Computed values

Compound; System; Theory; Remark; Initial-state ΔBE(O 1s) vs. the O mean in the defect-free film [eV]; Initial-state oxygen 1s core-electron binding energy minus that of the same atom without the defect [eV]
Ga-Zn-O in the amorphous phase (Ga:Zn at. ratio 1:1); "O atom (of a hydroxyl; neighbours Zn at 2.05 Å (which has 4 O), Ga at 2.08 Å (5 O), Zn at 2.15 Å (4 O); H at 0.978 Å; 0.98 Å from the defect) at interstitial H (charge +1; as a hydroxyl; nearest metals Zn at 2.4 Å, Ga at 2.4 Å, Zn at 2.4 Å, Ga at 2.6 Å and Zn at 3.0 Å)"; r²SCAN; "not checked against measurements; a learned potential made the glass; without the cell's charged background, about 0.2 eV higher per unit of positive charge; with the core hole its sign may differ"; 1.03; 1.34